DFT results

sapphire (Al₂O₃), iron at an interstitial site, total magnetic moment 2 μB for q = +4 and 1 μB for q = +3
functional: HSE06
remark: an unsure charge correction
(4+/3+) transition level above the valence band: 0.18 eV
(4+/3+) transition level below the conduction band: 7.94 eV